MACE-MPA-0 (machine-learned potential) gives Ba₃PbTi₂Nb₂O₁₂ (I4mm, No. 107) an atomic volume of 13.8 A^3/atom.

r²SCAN gives InAlPSb (P3m1) an atomic volume of 27.5 A^3/atom.

SevenNet-0 (machine-learned potential) predicts that Fe3Co8Ni2 (C2/m) has an atomic volume of 10.9 A^3/atom.

r²SCAN gives Zn₂Ge₂SbP₃ (C2, No. 5) an atomic volume of 21.8 A^3/atom.

r²SCAN+rVV10 predicts that Cr₃Pt₅ (Cmmm, No. 65) has an atomic volume of 14.6 A^3/atom.

PET-OMat-S (machine-learned potential) predicts that YFeSi (P4/nmm, No. 129) has an atomic volume of 17.7 A^3/atom.

r²SCAN predicts that Fe₃Ni₃Pt₈In₂ (Fmm2, No. 42) has an atomic volume of 14.5 A^3/atom.

r²SCAN predicts that MgZn2Se2Te (Cm) has an atomic volume of 25.8 A^3/atom.